Simulation summary

- L10 FeNi (space group P4/mmm, no. 123), (001) biaxial strain, ε = +2%: LDA DOS near EF (about ±0.2 eV) 0.672 states/eV per atom, average vF 4.315 10⁵ m/s, spin polarization P close to the Fermi level -32.22 %, largest single-site spin moment (m_max) 2.499 μB, strain energy 6.894 meV atom⁻¹, average of the two in-plane principal stresses (tension taken as positive) 5.734 GPa; vs experiment: unstrained Fe0.5Ni0.5 (alloy, Fm-3m): ordered moment = 2.54 μB (single crystal, for Fe, 300 K, disordered, neutron scattering)
- ZnSiSb2 (space group P4/mmm): vdW-DF DOS near EF (about ±0.2 eV) 0.525 states/eV per atom
- PtCu2 (space group P-3m1): r²SCAN DOS near EF (about ±0.2 eV) 0.334 states/eV per atom
- ordered Hf₀.₂₅Ti₀.₇₅N (space group C2/m, no. 12): r2SCAN+rVV10 DOS near EF (about ±0.2 eV) 0.406 states/eV per atom
- Fe₂CoNi (space group P4/mmm, no. 123), +2% equibiaxial strain in (001), other strain components zero: PBEsol DOS near EF (about ±0.2 eV) 1.189 states/eV per atom, average vF 2.478 10⁵ m/s, spin polarization P close to the Fermi level -74.92 %, largest single-site spin moment (m_max) 2.715 μB, strain energy 11.43 meV atom⁻¹, average of the two in-plane principal stresses (tension taken as positive) 8.149 GPa
- TaWC₂ (space group P4/mmm, no. 123): PBE DOS near EF (about ±0.2 eV) 0.401 states/eV per atom, average vF 8.408 10⁵ m/s
- BiFeTe₃ (space group Pm3̄m, no. 221): AM05 DOS near EF (about ±0.2 eV) 1.064 states/eV per atom, spin polarization P close to the Fermi level -36.85 %, largest single-site spin moment (m_max) 2.380 μB
- La₂Ni₂I (space group P6̄m2, no. 187), -2.25% equibiaxial strain in (112̄0), other strain components zero: SCAN DOS near EF (about ±0.2 eV) 0.889 states/eV per atom
- RuCoSnAl (space group P4mm, no. 99), (001) biaxial strain, ε = +2%: PBEsol DOS near EF (about ±0.2 eV) 0.407 states/eV per atom, spin polarization P close to the Fermi level -8.85 %, largest single-site spin moment (m_max) 0.431 μB, strain energy 11.25 meV atom⁻¹, average of the two in-plane principal stresses (tension taken as positive) 6.411 GPa
- Pt₃SSe₅ (space group P3m1, no. 156): rVV10 DOS near EF (about ±0.2 eV) 0.203 states/eV per atom
- AgGaOS (space group Pmm2), -3.6% biaxial strain in the (010) plane, other dimensions held: PBEsol DOS near EF (about ±0.2 eV) 0.113 states/eV per atom, strain energy 33.24 meV atom⁻¹, average of the two in-plane principal stresses (tension taken as positive) -9.207 GPa
- PdIrSi (space group Amm2): PBEsol DOS near EF (about ±0.2 eV) 0.441 states/eV per atom
- In₄P₂NSb (space group R3m, no. 160), +1% equibiaxial strain in (0001), other strain components zero: PBEsol DOS near EF (about ±0.2 eV) 0.128 states/eV per atom, strain energy 1.957 meV atom⁻¹, average of the two in-plane principal stresses (tension taken as positive) 1.352 GPa
- ScGe3B3 (space group R3m): PBEsol DOS near EF (about ±0.2 eV) 0.486 states/eV per atom
- Zr₂NSe (space group P4/mmm, no. 123), in the Zr₂NS lattice: optB88-vdW DOS near EF (about ±0.2 eV) 0.533 states/eV per atom, average vF 7.774 10⁵ m/s
- AuBiSn₂ (space group P3̄m1, no. 164): r²SCAN DOS near EF (about ±0.2 eV) 0.433 states/eV per atom, average vF 10.15 10⁵ m/s